We ran r2SCAN+rVV10 with HSE06 band edges on monolayer HfNBr stacked on monolayer PtSe2 (remark: this method failed a lab check: barrier for holes) and found that its hole barrier from the lower sheet into the upper is 1.16 eV.
When the interface of Ba0.5Ca0.5Hf0.25Sn0.75O3 with Y0.5La0.5ScO3 on a (001) Ba0.5Pb0.5TiO3 substrate is calculated with a dielectric-dependent hybrid + spin-orbit coupling, the hole barrier from the first layer into the second is -0.852 eV, the computed first layer's gap is 5.34 eV and the computed second layer's gap is 6.34 eV.